Simulation summary

| compound | symmetry | method | remark | result |
|---|---|---|---|---|
| AgAl3AsPS2 | Pmc21 | DFT-r2SCAN | - | energy above competing phases 29 meV/atom |
| Y6CoV5O24 | F222 | r2SCAN+U | - | energy above competing phases 45 meV/atom |
| WFeGe | F-43m | DFT-r2SCAN | with spin-orbit coupling | energy above competing phases 93 meV/atom |
| Mg2HfTiPd4Cd2 | C2/m | DFT-r2SCAN | - | energy above competing phases 37 meV/atom; states at Fermi level 0.34 per eV per atom |
| Li2Mg2Hg3Al2S9 | P1 | r2SCAN+rVV10 | - | energy above competing phases 46 meV/atom |
| ThRu2Si2 | Fddd | DFT-r2SCAN | - | energy above competing phases 119 meV/atom; states at Fermi level 0.55 per eV per atom |
| PtGe2Te2I2Cl2 | P-3m1 | rev-vdW-DF2 | - | energy above competing phases 40 meV/atom |
| Ti3CuAu2 | P4/nmm | DFT-r2SCAN | with spin-orbit coupling | energy above competing phases 45 meV/atom |
| Sn5TaO8 | P-4b2 | DFT-r2SCAN | with spin-orbit coupling | energy above competing phases 134 meV/atom |
| TlPbY15Ni15O56 | C2/m | r2SCAN+U | - | energy above competing phases 80 meV/atom |
| KCuSe | Pnma | r2SCAN+rVV10 | - | energy above competing phases 36 meV/atom |
| PbNdMgTaO6 | R3 | DFT-r2SCAN | with spin-orbit coupling | energy above competing phases 47 meV/atom |
| Na3SbO | P21 | r2SCAN+rVV10 | - | energy above competing phases 37 meV/atom |
| LiSc2Ti2N5 | P41 | DFT-HSE06 | - | energy above competing phases 21 meV/atom |
| HfTi14Sn4TcO40 | P-1 | DFT-r2SCAN | - | energy above competing phases 36 meV/atom; cohesive energy 6.35 eV/atom |
| Ca2Zr3O8 | P-1 | DFT-HSE06 | - | energy above competing phases 60 meV/atom |